DFT results

formula; system; method; result
Si(100) 2×1 with both atoms of every dimer bearing one F; "etch step (*Si)SiF3 + HF(g) → *SiH + SiF4(g) (HF breaking the last Si-Si back bond; once the site has reacted with 2 F2; Ge in place of one of the site's Si neighbours), 1.18 nm² cell"; r2SCAN+rVV10; "Si-F distance at the transition state (a bond that the reaction forms) 2.09 Å; Si-H distance at the transition state (a bond that the reaction forms) 1.95 Å; F-H distance at the transition state (a bond that the reaction breaks) 1.07 Å; Si-Si distance at the transition state (a bond that the reaction breaks) 2.68 Å; lower bound on the transition state's imaginary frequency 397 cm-1"
α-cristobalite SiO2(101) surface with 4.9 single silanols/nm²; "etch step (*O)SiF3 + CHF3(g) → *OCHF2 + SiF4(g) (CHF3 breaking the last Si-O back bond; once the site has reacted with 2 HF), 1.63 nm² cell"; r2SCAN+rVV10; "Si-F distance at the transition state (a bond that the reaction forms) 1.67 Å; O-C distance at the transition state (a bond that the reaction forms) 2.68 Å; F-C distance at the transition state (a bond that the reaction breaks) 2.60 Å; Si-O distance at the transition state (a bond that the reaction breaks) 1.81 Å"